Calculated properties

Compound & Symmetry & Case & Theory & Remark & Result \\
\hline
a single Ti adatom on monolayer MoS2 under 3% of biaxial tension & - & - & r2SCAN+rVV10 & this method missed its lab check on metal adatoms; functionals disagree on its spin & E$_{ads}$ (vs. isolated atom, negative = bound) -2.718 eV \\
bixbyite In$_2$O$_3$ & Ia$\bar{3}$ & C replacing O, μ$_{tot}$(q = +3) = 1 μB, μ$_{tot}$(q = +2) = 0 μB & HSE06 & it has rearranged away from the named sites; a lower state was found; one charge is never the lowest (negative U); from an extrapolated curve; such barriers missed their lab check, and real ones can be far lower & classical electron trapping barrier from configuration-coordinate potential energy curves, defect charge +3 before capture 0.01 eV; ΔE$_b$ for e⁻ capture (Marcus), initial charge state +3 0.01 eV \\
bare Rh(111) & - & ordered monolayer of the carboxylic acid C7HF5O2 (R-COOH → RCOO* + ½ H2, R = pentafluorophenyl), 3.22 molecules per nm², 2 per cell & rev-vdW-DF2 & this kind of calculation missed its lab check; such changes were mostly too negative & ΔWF upon coating -0.01 eV \\
amorphous In-Ga-Zn-O (In:Ga:Zn = 3:2:1) & - & O atom (bonded to 2 In and 1 Ga; 3.14 Å from the defect) at an O vacancy holding one H (charge +1; as H on metal; the missing O was bonded to 1 In, 2 Ga and 1 Zn; nearest metals Ga at 1.8 Å, In at 2.0 Å, Ga at 2.6 Å, Zn at 3.1 Å and Ga at 3.2 Å) & LAK on r2SCAN geometries & such values missed their lab check; a learned potential made the glass & oxygen-17 quadrupolar coupling C_Q 4.08 MHz \\
β-Si3N4(0001) with 6.0 NH2 and 6.0 NH per nm² & - & reaction Si-N-H* + Ti(NMe2)4 → Si-N-Ti(NMe2)3* + HNMe2 (next cycle's ligand exchange; following N-H* + SiCl4 → N-SiCl3* + HCl and then N-SiCl3* + NH3 → N-SiCl2(NH2)* + HCl and then N-SiCl2(NH2)* + NH3 → N-SiCl(NH2)2* + HCl and then N-SiCl(NH2)2* + NH3 → N-Si(NH2)3* + HCl; the grafted Si is bonded to one NH of the surface), 1.50 nm² cell & rev-vdW-DF2//r2SCAN+rVV10 & r2SCAN+rVV10 missed its lab check on barriers & ΔE‡ relative to the adsorbed reactants 0.66 eV; saddle-point energy relative to the reactant asymptote 0.04 eV; transition-state energy relative to the adsorbed products 0.27 eV \\
MoO$_2$Br$_2$ adsorbed on CO-precovered Mo(110) with 10.7 CO per nm² & - & slab cell with a surface area of 1.12 nm² & rev-vdW-DF2 & it may split as it lands & shortest Mo_ads–Mo_surf distance 2.71 Å; d(Br_ads–Mo_surf), shortest 2.78 Å; d(O_ads–Mo_surf), shortest 2.04 Å; longest Mo–Br bond in the adsorbed species 2.64 Å; longest Mo–O bond in the adsorbed species 2.01 Å \\
reaction Sc(acac)3(g) + 1/2 Si2H6(g) → ScSi(s) + 9/4 CH3C(O)CHCCH2(g) + 15/4 CO(g) + 21/4 H2(g) & - & acac: acetylacetonate & optB88-vdW//rev-vdW-DF2 & this method missed its lab check, putting depositions too far uphill & reaction energy from total electronic energies 14.63 eV; reaction free energy ΔG(T = 200 °C, p$_i$ = 1 bar for each gas) 6.44 eV; reaction free energy ΔG(T = 300 °C, p$_i$ = 1 bar for each gas) 5.01 eV; reaction free energy ΔG(T = 400 °C, p$_i$ = 1 bar for each gas) 3.57 eV \\
clean Ge(001)-2×1 & - & band of the antisymmetric P-H stretch of PH2 bonded to Ge (one mode per cell) at the reacting site after the step PH3(g) → PH2* + H* (at the two atoms of one dimer (bare Ge and bare Ge)), 2.6 nm² cell & PBEsol & the product may have lower forms & bond length averaged over the stretching bonds 1.438 Å \\
bare amorphous Al$_2$O$_3$ substrate & - & intact adsorbed InMe3, coverage = 0.90/nm2 & r2SCAN on r2SCAN+rVV10 geometries & one small patch, and a learned potential made the glass; partly dissociated, with a bond stretched by over 18%; at best metastable, as a reacted form is lower & vacuum level with the adsorbate relative to that of the adsorbate-free surface -0.70 eV \\
SiO$_2$ α-cristobalite (101) with 4.9 Q3 silanols per nm², subsequently modified by adding 1.2 HCl per nm² & - & recoil ejection of H2O from the surface, recoil: 7.274 eV to whole H$_2$O, direction: outward normal, surface attachment: 1 O-Si bond, depth of group's O below highest atom: 1.40 Å, cell: 1.63 nm², temperature: 0 K, one trajectory & r2SCAN molecular dynamics & may be off, as the trajectory didn't conserve energy well & vertical displacement of H$_2$O at 98.76 fs 3.52 Å; vertical displacement of H$_2$O at 121.21 fs 4.01 Å \\
Ir(111) (clean) & - & band of the bend of CH bonded to two C, Ir and Ru (the 2nd highest in wavenumber of 3 such; one mode per cell) at the reacting site after the step Ru(EtCp)2 → C14H17Ru* + H* (Ru(EtCp)2 dissociates at a C-H bond of an ethyl's CH3), 1.0 nm² per periodic cell & rev-vdW-DF2 & such values missed their lab check in r2SCAN+rVV10; the product may have lower forms & harmonic frequency ω 943 1/cm \\
rutile SnO$_2$ & P4$_2$/mnm & Co replacing Sn, charge -1, spin 2, about D2h symmetry, nucleus: Sn with 6 O at 2.03 to 2.09 Å, 3.68 Å from the atom with the most spin, mean of 4 alike & r2SCAN on HSE06 geometries & - & spin-up minus spin-down electron count in the atom's Voronoi cell 0.002 electrons \\
thermal ALD of Ru on Ru(10-15) from Ru(PhEt)(chd), then HCOOH & - & doses: 10 Pa for 2 s then 100 Pa for 10 s, with 5 s purges, PhEt: ethylbenzene, chd: 1,3-cyclohexadiene & a mean-field microkinetic model on optB88-vdW//rev-vdW-DF2 (worse than guessing on published processes) & this model missed its lab check; every site acts as a step edge in the model; the precursor already loosens a ligand as it lands; the model has no sink for the precursor's carbon, so any that stays limits growth; unlimited, CVD-like growth from an endless supply of gas; not yet steady & net Ru loading per cycle at T = 100 °C 0.28 atoms/nm²; net Ru loading per cycle at T = 200 °C 5.9 atoms/nm² \\
the reaction RhCl3* → RhCl2* + Cl* on Si-terminated MnP-type RhSi(011) (axes b < a < c) precovered with 15.2 H per nm² & - & 1.58 nm² cell & harmonic transition-state theory on rev-vdW-DF2 & this method missed its lab check on clean surfaces' barriers; an adsorbed state may be short-lived; the saddle has no imaginary mode on a rigid slab; may be too fast, as any rise to the separated fragments isn't counted & log₁₀ of the forward rate constant k$_f$ (s⁻¹) at 200 °C 4.6; log₁₀ of the forward rate constant k$_f$ (s⁻¹) at 300 °C 5.9; log₁₀ of the forward rate constant k$_f$ (s⁻¹) at 400 °C 6.9 \\
pristine monoclinic HfO$_2$($\bar{1}$11) & - & C atom (in C4H12HfN2; bonded to 3 H and N; one of 4 alike) of the adsorbed product of the step Hf(NMe2)3* → Hf(NMe2)2* + NMe2* (earlier: Hf(NMe2)4 dissociates at its bond to NMe2), coverage = 0.76/nm2 & r2SCAN+rVV10 & the product may have lower forms & min. C-H bond distance 1.08 Å; longest C–H bond 1.10 Å; r(C-N) 1.48 Å; vertical offset Δz from the highest non-H atom of the pre-adsorption surface 1.9 Å \\
VN & P$\bar{6}$m2 & Li replacing vanadium, chemical-potential range limited by precipitation of the pure elements or by vacancies forming spontaneously, without other compounds as competing phases & r2SCAN & not checked against measurements & dissolution energy of Li from bulk Li (V-rich) 2.94 eV; dissolution energy of Li from bulk Li (N-rich) 0.23 eV \\
W & Im$\bar{3}$m & random distribution of Cl on the W sublattice, 3.0 for every 100 atomic sites of the perfect crystal & r2SCAN on PBEsol geometries & - & approximate W share of the projected DOS at the Fermi level 99 %; approximate Cl share of the projected DOS at the Fermi level 1 % \\
O-deficient antipolar orthorhombic (Pbca) Hf$_{0.5}$Zr$_{0.5}$O$_2$ with 1.56% of the O sites vacant, uncompensated & - & film constrained in plane to the (111) net of the polar phase, biaxially strained by -2%, own lowest-energy orientation, alloy modeled by one Hf$_{16}$Zr$_{16}$O$_{63}$ SQS & HSE06 on r2SCAN+rVV10 geometries & not checked against measurements & theoretical E$_g$ (counting any defect levels) 2.4 eV \\
amorphous ternary oxide containing indium and gallium in a mole ratio of 1 to 2 & - & O atom (neighbours In at 2.06 Å (which has 6 O), In at 2.10 Å (5 O), In at 2.31 Å (6 O); 3.85 Å from the defect) at an O vacancy holding one H (charge 0; as H on metal; the missing O was bonded to 1 In and 2 Ga; nearest metals Ga at 1.8 Å, Ga at 1.9 Å, In at 2.5 Å, In at 3.3 Å and Ga at 3.4 Å) & r2SCAN & a learned potential made the glass; this form is never the stable one in HSE06 & site-projected s spin magnetisation (PAW sphere) 0.005 electrons; atomic p spin population (PAW sphere) 0.055 electrons \\
HfN & Fm$\bar{3}$m & diffusion of interstitial P, stable configuration: substitutional P on the N sublattice plus the ejected N atom & r2SCAN+rVV10 on rescaled r2SCAN geometries & not checked against measurements; the small cell strains the interstitial, raising its energy; the small cell strains the saddle, raising its energy & E$_m$ (3D diffusion, without ZPE) 3.24 eV; 3D diffusion barrier with r2SCAN zero-point correction 3.21 eV \\
a-Ta$_3$N$_5$ & - & reaction Ta-N + H2S → Ta-SH + H-N of one molecule with one Ta-N bond, attack at Ta 5-fold coordinated by N, leaving N 3-fold coordinated by Ta at 100° and 102° to the reacting bond, one 1.94 Å bond chosen for low product energy & r2SCAN+rVV10 & this method missed its lab check on reaction energies; a learned potential made the glass; other bonds change too; the search is unsure in glasses with a metal; the molecule falls apart with no barrier; the attacked bond doesn't fully break & energy change on reaction, starting from the free gas and the gas-free glass (negative when favoured) -0.40 eV \\
the reaction SiHCl3* → SiCl3* + H* on Si-terminated ZrSi2(021) (axes c < a < b) & - & - & harmonic transition-state theory on rev-vdW-DF2 & this method missed its lab check on barriers & log₁₀ of the forward rate constant k$_f$ (s⁻¹) at 200 °C 10.7; log₁₀ of the forward rate constant k$_f$ (s⁻¹) at 300 °C 10.9; log₁₀ of the forward rate constant k$_f$ (s⁻¹) at 400 °C 11.1; log10 of the reverse rate coefficient in s⁻¹ per surface site at 300 °C, for unit coverages of the reacting species 0.0; log10 of the reactive sticking probability at 300 °C -1.9 \\
Ru$_2$Al$_3$ & I4/mmm & vacancy-assisted Li migration, substitutional on the Ru site, paired with V_Ru & optB86b-vdW on r2SCAN geometries & the same calculation in r2SCAN missed its lab check; an upper bound & extrinsic diffusion activation energy (fixed vacancy concentration) 2.75 eV \\
single interstitial Zn atom in a-Zn$_2$SiO$_4$ & - & averaged over the lowest-energy site in each cell & HSE06 on r2SCAN geometries & not checked against measurements; a learned potential made the glass; charge or spin leaves the guest in some cells; a charge between them is left out, as it didn't stay on the guest & (2+/0) level relative to the valence band maximum 3.22 eV \\